Calculated properties

optB86b-vdW predicts that V2Te3 [R-3] (-1% biaxial strain in the (0001) plane) has a near-Fermi-level density of states (DOS, window half-width ≈ 0.2 eV) of 1.065 states/eV per atom, an electron spin polarization in an energy window around EF of 81.38 % and a highest spin moment of any atom of 2.003 Bohr magnetons.
MACE-MPA-0 (machine-learned potential) gives lanthanum scandium oxide [P21/m, no. 11] a compression modulus of 96 GPa.
PBE+D3(BJ) predicts that ZrHf2S6 [P-3m1, no. 164] (+1.5% strain along [1-100], no Poisson relaxation) has a lowest ω_opt(Γ) (< 0 if imaginary) of 21.00 cm⁻¹, an orientationally averaged electronic relative permittivity εr,∞ of 9.137 and a n_avg (long-wavelength limit, mean over directions) of 3.023.
GGA-PBE gives AlCuNiTi [P4mm, no. 99] (biaxially strained by -1.2% in the (001) plane) a theoretical energy band gap of 0.0 eV.
HSE06@PBE predicts that In6Te2Se3S [Cm, no. 8] has a theoretical energy band gap of 1.0 eV.
GGA-PBEsol predicts that Pr2CN2O2 [P-3m1] (+0.75% uniaxial strain along [11-20]) has an atomic volume of 15 Å3/atom.
MACE-MPA-0 (machine-learned potential) predicts that GaTlSeTe [P4mm, no. 99] has a ΔEf of -0.1 eV per atom.
GGA-PBE predicts that Mo2W2Ta [Fmm2, no. 42] ([001]–[100] shear strain: +0.75%) has a near-Fermi-level density of states (DOS, window half-width ≈ 0.2 eV) of 0.463 states/eV per atom, a strain energy of 0.313 meV/atom and a shear stress of 0.812 GPa.
MACE-MPA-0 (machine-learned potential) predicts that SnIn2Cd3O8 [Cm, no. 8] has a VRH shear modulus G of 30.89 GPa, a Young's modulus E in the Hill approximation of 85.19 GPa, a polycrystalline Poisson's ratio ν (Hill average) of 0.379, a vL (polycrystal) of 4.939 km/s, a polycrystalline transverse sound velocity of 2.181 km/s and an elastic-constant Debye temperature TD of 298.1 K.
GGA-PBE predicts that perovskite caesium cadmium fluoride has a low-frequency dielectric constant of 10.
PBE+D3(BJ) predicts that simple cubic elemental antimony has a ⟨vF⟩ of 15.78 10⁵ m/s.
GW (G0W0 from PBE) predicts that YGaN2 [P-4m2] has a theoretical smallest direct gap of 2.612 eV.
PBE+D3(BJ) gives SnCuO2 [P4mm, no. 99] a mass per unit volume of 5.829 g/cm3, a mean nearest-neighbor separation of 2.032 Å, a unit-cell edge length a of 3.847 Å, a c lattice constant of 4.124 Å and an average Cu-site bond length (4 nearest neighbors) of 1.955 Å.
PET-OMat-S (machine-learned potential) predicts that SnSi2GeO8 [C2, no. 5] (+2.4% [010] uniaxial strain) has a lowest ω_opt(Γ) (< 0 if imaginary) of 72.11 cm⁻¹.
GGA-PBE gives GeIn2S2Te2 [Imm2, no. 44] an atomic volume of 30 Å3/atom.
PBE+D3(BJ) gives PtHfS4 [P2/m, no. 10] a lowest ω_opt(Γ) (< 0 if imaginary) of -83.97 cm⁻¹.